Simulation summary

Si$_2$Ti (#70), one extra S atom, on the Si sublattice, displacing the host Si, axes ordered a < b < c by RPBE (remark: not checked against measurements; a lower pair with a displaced host atom isn't counted) → formation energy relative to that of S's most stable site (extreme Ti-rich limit, where a native defect costs no energy) 3.15 eV, formation energy relative to that of S's most stable site (extreme Si-rich limit, where a native defect costs no energy) 1.64 eV, formation energy relative to that of S's most stable site (chemical potentials midway between their two extremes) 2.31 eV